Calculated properties

Ba2MgSn3 [Cm] by r2SCAN (remark: metallic, and in good metals electrons carry most of the heat) => ratio of bulk modulus to shear modulus 1.44, compressional wave velocity 3.44 km/s, transverse speed of sound 2.07 km/s, mean sound velocity v_m 2.29 km/s, Debye temperature 207 K, minimum lattice contribution to the thermal conductivity 0.39 W/mK
HfZr5N6 [C2/m] by r2SCAN (remark: metallic, and in good metals electrons carry most of the heat) => ratio of bulk modulus to shear modulus 1.69, compressional wave velocity 7.57 km/s, transverse speed of sound 4.36 km/s, mean sound velocity v_m 4.84 km/s, Debye temperature 629 K, minimum lattice contribution to the thermal conductivity 1.7 W/mK
Y4NiMn3O12 [P-1] by r2SCAN+U => ratio of bulk modulus to shear modulus 2.27, compressional wave velocity 7.12 km/s, transverse speed of sound 3.75 km/s, mean sound velocity v_m 4.19 km/s, Debye temperature 559 K, minimum lattice contribution to the thermal conductivity 1.6 W/mK
C6H20CoN2O12 [P-1] by r2SCAN+U+rVV10 => ratio of bulk modulus to shear modulus 3.30, compressional wave velocity 4.46 km/s, transverse speed of sound 2.07 km/s, mean sound velocity v_m 2.33 km/s, Debye temperature 347 K, minimum lattice contribution to the thermal conductivity 1.2 W/mK
HfPd6Zn [P4/mmm] by r2SCAN (remark: metallic, and in good metals electrons carry most of the heat) => ratio of bulk modulus to shear modulus 3.14, compressional wave velocity 4.61 km/s, transverse speed of sound 2.18 km/s, mean sound velocity v_m 2.45 km/s, Debye temperature 295 K, minimum lattice contribution to the thermal conductivity 0.81 W/mK
C11H8Cl2N2OZn [C2/c] by r2SCAN+rVV10 => ratio of bulk modulus to shear modulus 2.25, compressional wave velocity 3.56 km/s, transverse speed of sound 1.88 km/s, mean sound velocity v_m 2.10 km/s, Debye temperature 278 K, minimum lattice contribution to the thermal conductivity 0.80 W/mK
MgB2C2 [Pnnm] by r2SCAN => ratio of bulk modulus to shear modulus 1.16, compressional wave velocity 11.2 km/s, transverse speed of sound 7.10 km/s, mean sound velocity v_m 7.81 km/s, Debye temperature 1109 K, minimum lattice contribution to the thermal conductivity 3.2 W/mK
Ba2Fe2O5 [C2/c] by r2SCAN+U => ratio of bulk modulus to shear modulus 2.35, compressional wave velocity 4.82 km/s, transverse speed of sound 2.51 km/s, mean sound velocity v_m 2.81 km/s, Debye temperature 330 K, minimum lattice contribution to the thermal conductivity 0.85 W/mK
Ge2O3 [R-3] by r2SCAN+rVV10 => ratio of bulk modulus to shear modulus 1.64, compressional wave velocity 4.45 km/s, transverse speed of sound 2.58 km/s, mean sound velocity v_m 2.86 km/s, Debye temperature 361 K, minimum lattice contribution to the thermal conductivity 0.96 W/mK
NdRuAsO [P4/nmm] by r2SCAN (remark: metallic, and in good metals electrons carry most of the heat) => ratio of bulk modulus to shear modulus 2.12, compressional wave velocity 4.73 km/s, transverse speed of sound 2.55 km/s, mean sound velocity v_m 2.84 km/s, Debye temperature 326 K, minimum lattice contribution to the thermal conductivity 0.81 W/mK
Y3Ni2Rh7 [R-3m] by r2SCAN (remark: metallic, and in good metals electrons carry most of the heat) => ratio of bulk modulus to shear modulus 2.75, compressional wave velocity 5.31 km/s, transverse speed of sound 2.63 km/s, mean sound velocity v_m 2.95 km/s, Debye temperature 345 K, minimum lattice contribution to the thermal conductivity 0.91 W/mK
Eu3Ga2 [C2/c] by r2SCAN (remark: metallic, and in good metals electrons carry most of the heat) => ratio of bulk modulus to shear modulus 2.11, compressional wave velocity 2.81 km/s, transverse speed of sound 1.51 km/s, mean sound velocity v_m 1.69 km/s, Debye temperature 165 K, minimum lattice contribution to the thermal conductivity 0.35 W/mK
Mg2Nb2VO8 [C2/c] by r2SCAN+U => ratio of bulk modulus to shear modulus 2.24, compressional wave velocity 7.15 km/s, transverse speed of sound 3.78 km/s, mean sound velocity v_m 4.23 km/s, Debye temperature 563 K, minimum lattice contribution to the thermal conductivity 1.6 W/mK
Cs3SiF7 [P4/mbm] by r2SCAN => ratio of bulk modulus to shear modulus 2.36, compressional wave velocity 3.12 km/s, transverse speed of sound 1.63 km/s, mean sound velocity v_m 1.82 km/s, Debye temperature 203 K, minimum lattice contribution to the thermal conductivity 0.50 W/mK
Hf3Co2RhGa3 [P-62m] by r2SCAN (remark: metallic, and in good metals electrons carry most of the heat) => ratio of bulk modulus to shear modulus 2.45, compressional wave velocity 4.64 km/s, transverse speed of sound 2.39 km/s, mean sound velocity v_m 2.67 km/s, Debye temperature 318 K, minimum lattice contribution to the thermal conductivity 0.84 W/mK
YRuIrB2 [I-4m2] by r2SCAN (remark: metallic, and in good metals electrons carry most of the heat) => ratio of bulk modulus to shear modulus 1.50, compressional wave velocity 5.17 km/s, transverse speed of sound 3.07 km/s, mean sound velocity v_m 3.40 km/s, Debye temperature 416 K, minimum lattice contribution to the thermal conductivity 1.1 W/mK